Task: estimate the LAK on r2SCAN geometries result for the 36 In atoms in amorphous InGaZnO_x (In/Ga/Zn molar ratio 3/2/1) (quenched structure 4, no defects) (remark: such values missed their lab check, which had only other elements; a learned potential made the glass).
Answer: mean size of the quadrupole coupling C_Q of ¹¹⁵In (over all) 208 MHz, mean size of the quadrupole coupling C_Q of ¹¹⁵In (over the 14 bonded to 5 O) 195 MHz and mean size of the quadrupole coupling C_Q of ¹¹⁵In (over the 20 bonded to 6 O) 207 MHz